Computed values

According to DFT (PBEsol), the neutral H_i defect in ordered Ge0.5SiSn0.5C (P3m1, No. 156) (24-atom cell) has a largest atomic shift in the host crystal of 0.217 Å.
According to DFT (PBE), the neutral S_i defect in wurtzite cadmium sulphide (P6_3mc, No. 186) (under -1.6% of biaxial strain in the (0001) plane, 36-atom cell) has a largest atomic shift in the host crystal of 1.168 Å.
At the DFT-LDA level, the neutral O_i defect in ordered Ge1.5Si1.5N4 (Pm, No. 6) (28-atom cell) shows a largest atomic shift in the host crystal of 0.421 Å.
According to DFT (PBE), the neutral H_i defect in SnSi5C6 (P3m1, No. 156) (36-atom cell) has a largest atomic shift in the host crystal of 0.158 Å.
At the DFT-LDA level, a neutral C interstitial in TiAg (P4/nmm) (32-atom cell) shows a largest atomic shift in the host crystal of 0.221 Å.
At the DFT (PBE) level, the neutral O_i defect in Si2CGe (P3m1, No. 156) (32-atom cell) shows a largest atomic shift in the host crystal of 0.521 Å.
At the DFT (PBE) level, the neutral H_i defect in TiWAl6 (C2/m, No. 12) (24-atom cell) shows a largest atomic shift in the host crystal of 0.072 Å.
At the DFT (PBEsol) level, the neutral F_i defect in ordered BaHf0.5Zr0.5O3 (P4/mmm, No. 123) (30-atom cell) shows a largest atomic shift in the host crystal of 0.848 Å.
At the DFT-LDA level, the neutral O_i defect in CaZrO3 (calcium zirconium oxide) (P3m1, No. 156) (under +2% of biaxial strain in the (0001) plane (on the ordered crystal's own axes), 30-atom cell) shows a largest atomic shift in the host crystal of 0.544 Å.
According to DFT-LDA, the neutral Li_i defect in CuGaAl4O8 (F-43m, No. 216) (28-atom cell) has a largest atomic shift in the host crystal of 1.099 Å.
At the DFT (PBEsol) level, a neutral Ti vacancy in tetragonal PbTiO3 (P4mm) (30-atom cell) shows a largest atomic shift in the host crystal of 1.277 Å.
According to DFT (PBEsol), the neutral H_i defect in Na2Cu2TeO6 (C2/m, No. 12) (33-atom cell) has a largest atomic shift in the host crystal of 0.540 Å.
According to DFT (PBEsol), the neutral O_i defect in α-quartz germania (P3_221, No. 154) (27-atom cell) has a largest atomic shift in the host crystal of 0.528 Å.
At the DFT (PBEsol) level, a neutral Ag interstitial in Ag2Al5 (R-3m) (28-atom cell) shows a largest atomic shift in the host crystal of 0.467 Å.
According to DFT (r2SCAN), the neutral H_i defect in AlB2-type yttrium diboride (24-atom cell) has a largest atomic shift in the host crystal of 0.064 Å.
At the DFT (r2SCAN) level, the neutral H_i defect in wurtzite magnesium telluride (36-atom cell) shows a largest atomic shift in the host crystal of 0.710 Å.